ZrNi4Ga in F-43m
functional: DFT-r2SCAN
number of electrons in occupied 4p states per Ga atom: 2.5
band center ε_4p − EF of occupied Ga states: -3.99 eV

SrCu6Ge2 in P4/mmm
functional: DFT-r2SCAN
number of electrons in occupied 3d states per Cu atom: 9.8
band center ε_3d − EF of occupied Cu states: -3.08 eV
number of electrons in occupied 4s states per Ge atom: 1.6
band center ε_4s − EF of occupied Ge states: -8.82 eV
number of electrons in occupied 4p states per Ge atom: 3.5
band center ε_4p − EF of occupied Ge states: -3.03 eV

Tl2AgPSe4 in I-4
functional: r2SCAN+rVV10
number of electrons in occupied 4p states per Se atom: 4.5
selenium 4p band centre (filled states only, valence band top at zero): -2.87 eV

Eu5V3O7S6 in Pmmn
functional: DFT-r2SCAN
number of electrons in occupied 2p states per O atom: 4.8
band center ε_2p − EF of occupied O states: -3.64 eV
number of electrons in occupied 3p states per S atom: 4.6
band center ε_3p − EF of occupied S states: -2.44 eV

KSr2LaTe4 in P2/m
functional: r2SCAN+rVV10
number of electrons in occupied 3p states per K atom: 6.0
potassium 3p band centre (filled states only, valence band top at zero): -13.06 eV
number of electrons in occupied 5d states per La atom: 1.8
number of electrons in occupied 4f states per La atom: 0.2
lanthanum 4f band centre (filled states only, valence band top at zero): -1.02 eV
number of electrons in occupied 5s states per Te atom: 1.8

RhPtGe2 in P21/m
functional: DFT-r2SCAN
number of electrons in occupied 4p states per Ge atom: 2.6
band center ε_4p − EF of occupied Ge states: -4.22 eV

ZrRu3B in Pm-3m
functional: DFT-r2SCAN
number of electrons in occupied 4d states per Zr atom: 2.7
band center ε_4d − EF of occupied Zr states: -2.27 eV
number of electrons in occupied 4d states per Ru atom: 7.2
band center ε_4d − EF of occupied Ru states: -2.43 eV
number of electrons in occupied 2p states per B atom: 2.4
band center ε_2p − EF of occupied B states: -4.21 eV

W2PdPt3 in Pmm2
functional: DFT-r2SCAN
number of electrons in occupied 5d states per W atom: 4.9
band center ε_5d − EF of occupied W states: -3.35 eV
number of electrons in occupied 4d states per Pd atom: 9.2
band center ε_4d − EF of occupied Pd states: -3.83 eV
number of electrons in occupied 5d states per Pt atom: 8.8
band center ε_5d − EF of occupied Pt states: -4.28 eV

C9H20N2O4 in P21
functional: r2SCAN+rVV10
number of electrons in occupied 2p states per C atom: 2.7
carbon 2p band centre (filled states only, valence band top at zero): -4.43 eV
number of electrons in occupied 1s states per H atom: 0.6
hydrogen 1s band centre (filled states only, valence band top at zero): -5.10 eV
number of electrons in occupied 2p states per O atom: 4.7
oxygen 2p band centre (filled states only, valence band top at zero): -2.35 eV

MnZn5 in Cm
functional: DFT-r2SCAN
number of electrons in occupied 3d states per Mn atom: 5.8
band center ε_3d − EF of occupied Mn states: -2.87 eV
number of electrons in occupied 3d states per Zn atom: 10
band center ε_3d − EF of occupied Zn states: -7.91 eV

C16H24Mn3N22O10 in P-1
functional: r2SCAN+rVV10
number of electrons in occupied 3d states per Mn atom: 5.2
manganese 3d band centre (filled states only, valence band top at zero): -2.00 eV
number of electrons in occupied 2p states per C atom: 2.4
carbon 2p band centre (filled states only, valence band top at zero): -6.74 eV
number of electrons in occupied 2p states per O atom: 4.9
oxygen 2p band centre (filled states only, valence band top at zero): -5.33 eV

MnCu5Ge2 in P4/mmm
functional: DFT-r2SCAN
number of electrons in occupied 3d states per Mn atom: 5.7
band center ε_3d − EF of occupied Mn states: -3.11 eV
number of electrons in occupied 3d states per Cu atom: 9.7
band center ε_3d − EF of occupied Cu states: -3.47 eV
number of electrons in occupied 4s states per Ge atom: 1.6
band center ε_4s − EF of occupied Ge states: -9.27 eV

YAu2ZnGa2 in P-3m1
functional: DFT-r2SCAN
number of electrons in occupied 4s states per Ga atom: 1.3
band center ε_4s − EF of occupied Ga states: -6.89 eV
number of electrons in occupied 4p states per Ga atom: 2.7
band center ε_4p − EF of occupied Ga states: -3.35 eV

Rb2K2CdSb2 in R-3m
functional: r2SCAN+rVV10
number of electrons in occupied 5s states per Sb atom: 1.8
antimony 5s band centre (filled states only, valence band top at zero): -7.76 eV
number of electrons in occupied 5p states per Sb atom: 4.6
antimony 5p band centre (filled states only, valence band top at zero): -0.71 eV

NbCrSi in Pnma
functional: DFT-r2SCAN
number of electrons in occupied 4d states per Nb atom: 4.4
band center ε_4d − EF of occupied Nb states: -2.61 eV
number of electrons in occupied 3d states per Cr atom: 5.1
band center ε_3d − EF of occupied Cr states: -2.30 eV
number of electrons in occupied 3p states per Si atom: 3.0
band center ε_3p − EF of occupied Si states: -3.71 eV

C17H18N2O2 in P-1
functional: r2SCAN+rVV10
number of electrons in occupied 2p states per C atom: 2.8
carbon 2p band centre (filled states only, valence band top at zero): -5.20 eV
number of electrons in occupied 1s states per H atom: 0.7
hydrogen 1s band centre (filled states only, valence band top at zero): -5.94 eV
number of electrons in occupied 2p states per O atom: 4.4
oxygen 2p band centre (filled states only, valence band top at zero): -4.23 eV

RhAsO4 in I41md
functional: DFT-r2SCAN
number of electrons in occupied 4d states per Rh atom: 7.2
rhodium 4d band centre (filled states only, valence band top at zero): -2.95 eV
number of electrons in occupied 4s states per As atom: 0.8
arsenic 4s band centre (filled states only, valence band top at zero): -11.39 eV
number of electrons in occupied 4p states per As atom: 1.2
arsenic 4p band centre (filled states only, valence band top at zero): -7.78 eV

Zn2CrSbO6 in P21/m
functional: r2SCAN+U
number of electrons in occupied 5p states per Sb atom: 1.1
antimony 5p band centre (filled states only, valence band top at zero): -5.92 eV
number of electrons in occupied 2p states per O atom: 5.1
oxygen 2p band centre (filled states only, valence band top at zero): -3.50 eV

Y2PtAl6Si4 in R-3m
functional: DFT-r2SCAN
number of electrons in occupied 3p states per Si atom: 3.2
band center ε_3p − EF of occupied Si states: -3.31 eV

BaCuIn6 in P4/mmm
functional: DFT-r2SCAN
number of electrons in occupied 5p states per In atom: 2.2
band center ε_5p − EF of occupied In states: -3.09 eV

Sc2Mo4Ga3C3 in C2/c
functional: DFT-r2SCAN
number of electrons in occupied 4p states per Ga atom: 2.3
band center ε_4p − EF of occupied Ga states: -3.43 eV
number of electrons in occupied 2p states per C atom: 3.1
band center ε_2p − EF of occupied C states: -4.76 eV

Sc4IrPt2 in R-3m
functional: DFT-r2SCAN
number of electrons in occupied 3d states per Sc atom: 1.8
band center ε_3d − EF of occupied Sc states: -2.51 eV
number of electrons in occupied 5d states per Ir atom: 8.1
band center ε_5d − EF of occupied Ir states: -2.85 eV
number of electrons in occupied 5d states per Pt atom: 8.9
band center ε_5d − EF of occupied Pt states: -4.05 eV

TlAcF4 in I41/amd
functional: DFT-r2SCAN
number of electrons in occupied 6s states per Tl atom: 1.8
thallium 6s band centre (filled states only, valence band top at zero): -1.61 eV
number of electrons in occupied 6p states per Tl atom: 0.4
thallium 6p band centre (filled states only, valence band top at zero): -2.94 eV
number of electrons in occupied 6d states per Ac atom: 0.8
actinium 6d band centre (filled states only, valence band top at zero): -3.36 eV

BaLaSb2S6 in P21/c
functional: r2SCAN+rVV10
number of electrons in occupied 5p states per Ba atom: 6.0
barium 5p band centre (filled states only, valence band top at zero): -12.76 eV
number of electrons in occupied 5d states per La atom: 1.8
number of electrons in occupied 4f states per La atom: 0.2
lanthanum 4f band centre (filled states only, valence band top at zero): -1.94 eV
number of electrons in occupied 5s states per Sb atom: 1.8